Calculated properties

ZnO [P63mc], Ag replacing Zn at the I_2 fault, (0001) plane,, in the q = -1 charge state by PBEsol on r2SCAN geometries (remark: not checked against measurements) → dopant segregation energy at the site closest to the fault plane, taken from the side of the polar fault with the lower dopant energy, negative values meaning segregation is favored 0.000 eV, dopant segregation energy at the most favorable site near the fault, taken from the side of the polar fault with the lower dopant energy, negative values meaning segregation is favored -0.003 eV
Cl occupying a single Si vacancy 3.1 Å below the δ-Ni2Si(100) surface with Ni termination, b < a < c setting by r2SCAN+rVV10 on rescaled rev-vdW-DF2 geometries (remark: the same calculation in rev-vdW-DF2 missed its lab check on pure metals; reference state: metastable, as a structure with a displaced host atom lies lower) → segregation energy E_seg with respect to the same type of site at a depth of 3.5 Å (negative if this site is favoured) 0.23 eV
SiC [P63mc], Ge substituting for C at the (0001) triple Shockley-type stacking fault, (5,3) in Zhdanov notation,, polytype 4H, Zhdanov numbers along the outward normal of the Si face, net charge 0 by PBEsol on rescaled r2SCAN geometries (VASP) (remark: not checked against measurements) → E_seg (site nearest the SF plane vs. bulk k site, negative = bound) 0.007 eV, E_seg at the lowest-energy site near the fault (referenced to the cubic site in the bulk, negative means bound) -0.002 eV
NiAl [Pm-3m], Cr on Ni's site at the antiphase boundary on (110), with a shift of 1/2[1-11], after sliding sideways from the ideal structure by PBEsol on r2SCAN geometries (remark: not checked against measurements; this method finds another magnetic state) → E_seg at the site nearest the fault plane, negative for binding -0.115 eV
Ir [Fm-3m], substitutional Mg solute on the Ir site at a coherent (111) twin boundary by r2SCAN (remark: not checked against measurements) → E_seg at the site nearest the fault plane, negative for binding -0.171 eV
CdTe [F-43m], silver replacing cadmium at the intrinsic stacking fault on the (111) plane, in the q = -1 charge state by HSE06 on r2SCAN geometries (remark: not checked against measurements) → dopant segregation energy at the site closest to the fault plane, taken from the side of the polar fault with the lower dopant energy, negative values meaning segregation is favored 0.019 eV, dopant segregation energy at the most favorable site near the fault, taken from the side of the polar fault with the lower dopant energy, negative values meaning segregation is favored 0.006 eV
W [Im-3m], Ta on W's site at the top of the slip by 1/2[1-11] on (110) by r2SCAN (remark: not checked against measurements) → E_seg at the site nearest the fault plane, negative for binding -0.030 eV, change in fault energy per 1% of sites, estimated for a dilute random solid solution 3.8 mJ/m²
Al3Sc [Pm-3m], substitutional Ga solute on the Sc site at a coherent (111) twin boundary, mirror-type twin boundary by PBEsol on rescaled r2SCAN geometries (VASP) (remark: not checked against measurements) → E_seg at the site nearest the fault plane, negative for binding -0.110 eV, segregation energy at the lowest-energy site near the fault (negative = bound) -0.183 eV
single Sb-for-Co substitution 3.0 Å under the mixed Co–Si termination of CoSi(100) by r2SCAN+rVV10 on rescaled rev-vdW-DF2 geometries (remark: the same calculation in rev-vdW-DF2 missed its lab check on pure metals; the slab may have a lower magnetic state; run without spin, though it may be magnetic; metastable, as a structure with a displaced host atom lies over 1 eV lower; reference state: metastable, as a structure with a displaced host atom lies over 1 eV lower) → segregation energy E_seg with respect to the same type of site at a depth of 4.3 Å (negative if this site is favoured) -1.03 eV
Ru [P63/mmc], Li on Ru's site at the I2 stacking fault on (0001) by RPBE on r2SCAN geometries (remark: not checked against measurements; the reference site may not be converged) → E_seg at the site nearest the fault plane, negative for binding -0.323 eV
GaP [F-43m], In on Ga's site at the antiphase boundary on (110), after sliding sideways from the ideal structure, charge 0 by PBEsol on rescaled r2SCAN geometries (VASP) (remark: not checked against measurements; the reference site may not be converged) → E_seg at the site nearest the fault plane, negative for binding 0.013 eV, segregation energy at the lowest-energy site near the fault (negative = bound) -0.075 eV
GaN [P63mc], In on Ga's site at the extrinsic stacking fault on (0001), charge 0 by HSE06 on r2SCAN geometries (remark: not checked against measurements) → E_seg at the site nearest the fault plane, negative for binding 0.001 eV, segregation energy at the lowest-energy site near the fault (negative = bound) -0.006 eV
Ta in place of one Ti atom 2.2 Å below the Ti(0001) surface by r2SCAN+rVV10 on rescaled rev-vdW-DF2 geometries (remark: the same calculation in rev-vdW-DF2 missed its lab check on pure metals; magnetic, but relaxed without spin; reference state: magnetic, but relaxed without spin) → segregation energy E_seg with respect to the same type of site at a depth of 4.5 Å (negative if this site is favoured) -0.03 eV
Au [Fm-3m], Cd on Au's site at the coherent twin boundary on (111) by PBEsol on rescaled r2SCAN geometries (VASP) (remark: not checked against measurements) → E_seg at the site nearest the fault plane, negative for binding -0.029 eV
Pt [Fm-3m], molybdenum replacing platinum at the intrinsic stacking fault on the (111) plane by RPBE on r2SCAN geometries (remark: not checked against measurements) → E_seg at the site nearest the fault plane, negative for binding -0.055 eV
TiN [Fm-3m], Pd_Ti at the unstable stacking fault along the 1/2[1-10] slip path on (110) by RPBE on r2SCAN geometries (remark: not checked against measurements; a lower structure may be missing) → E_seg at the site nearest the fault plane, negative for binding -1.510 eV, segregation energy at the lowest-energy site near the fault (negative = bound) -1.574 eV
Ti in place of one Si atom 0.4 Å below the Sc-terminated ScSi(010) surface, axes c < a < b by RPBE on rescaled rev-vdW-DF2 geometries (remark: the same calculation in rev-vdW-DF2 missed its lab check on pure metals; magnetic, but relaxed without spin; reference state: run without spin, though it may be magnetic) → segregation energy E_seg with respect to the same type of site at a depth of 5.4 Å (negative if this site is favoured) -0.26 eV
AlAs [F-43m], Ge on As's site at the antiphase boundary on (110), after sliding sideways from the ideal structure, charge -1 by PBEsol on r2SCAN geometries (remark: not checked against measurements; the reference site may not be converged) → E_seg at the site nearest the fault plane, negative for binding -0.453 eV
Sb in place of one Rh atom 0.5 Å below the Si-terminated MnP-type RhSi(011) surface, axes b < a < c, Sb relaxes off the site by r2SCAN+rVV10 on rescaled rev-vdW-DF2 geometries (remark: the same calculation in rev-vdW-DF2 missed its lab check on pure metals; metastable, as the impurity lies lower away from the site; reference state: a whole plane shifted sideways, so it may depend on the slab's size; reference state: metastable, as a structure with a displaced host atom lies lower) → segregation energy E_seg with respect to the same type of site at a depth of 3.3 Å (negative if this site is favoured) -2.17 eV
Si [P63/mmc], Si-site Ge substitution at the I3 (T2) fault lying in the (0001) plane, in the q = 0 charge state by HSE06 on r2SCAN geometries (VASP) (remark: not checked against measurements) → E_seg at the site nearest the fault plane, negative for binding -0.004 eV
IrAl [Pm-3m], Ru on Al's site at the antiphase boundary on (110), with a shift of 1/2[1-11], after sliding sideways from the ideal structure by r2SCAN (remark: not checked against measurements; the guest's magnetic state differs between sites) → E_seg at the site nearest the fault plane, negative for binding -0.729 eV
Ta [Im-3m], Ta vacancy at the coherent twin boundary on (112), after sliding sideways from the ideal structure by RPBE on r2SCAN geometries (remark: not checked against measurements; the reference site may not be converged; may be too low, as whole planes slid) → E_seg at the site nearest the fault plane, negative for binding -0.008 eV, segregation energy at the lowest-energy site near the fault (negative = bound) -0.372 eV
Rh [Fm-3m], Zr on Rh's site at the top of the slip by 1/6[11-2] on (111) by r2SCAN (remark: not checked against measurements) → E_seg at the site nearest the fault plane, negative for binding -0.142 eV, segregation energy at the lowest-energy site near the fault (negative = bound) -0.157 eV, change in fault energy per 1% of sites, estimated for a dilute random solid solution -14.0 mJ/m²
RuAl [Pm-3m], Zr_Ru at the (112) APB, 1/2[11-1] shift, after a sideways translation away from the ideal geometry by r2SCAN (remark: not checked against measurements) → E_seg at the site nearest the fault plane, negative for binding -0.817 eV